Simulation summary

crystal  symmetry  method  remark  heat of formation [eV per atom]
monoclinic ordered Al1.5In0.5O3  C2/m  PBEsol  -  -2.56
VSn2TaTe7Se  Pm  rev-vdW-DF2  -  -0.24
monoclinic Se1 Te1 Zr1  P21/m  optB88-vdW  doubtful: it includes the strain energy of another functional's geometry  -1.15
MgSnCoF6  P312  HSE06  -  -2.80
monoclinic ordered Y2PTe0.5Se0.5  C2/m  PBEsol  -  -1.74
NbMo2  I4/mmm  r2SCAN+SOC  -  -0.12
monoclinic Sb1 Se1  C2/m  r2SCAN+D3(BJ)  -  -0.15
monoclinic Al3 As1 B1 P3  Cm  PBEsol  -  -0.37
RhCo4  I4/mmm  PBEsol  -  0.07
CuGe3As4  Pmn21  PET-OMat-S (machine-learned potential)  -  0.01
tetragonal Nb8 Rh1  I4/mmm  HSE06  doubtful: it includes the strain energy of another functional's geometry  -0.19
monoclinic ordered HgS0.75Te0.125Se0.125  Pm  PET-OMat-S (machine-learned potential)  -  -0.13